Simulation summary

Crystal; System; Theory; Remark; Energy relative to the bulk β (C2/m) phase and free H2O at 0 K [meV per cation]; Energy of the crystal that it was cut from relative to the bulk β (C2/m) phase [meV per cation]
freestanding (0001)-oriented α-Ga2O3 (corundum structure, R-3c) film 6 cation layers thick; indexed on a 5.0 × 5.0 × 13.4 Å cell, with 2 H2O taken up on each face per 22 Å² cell; PBEsol on r2SCAN+rVV10 geometries; not checked against measurements; -96.0; 24.7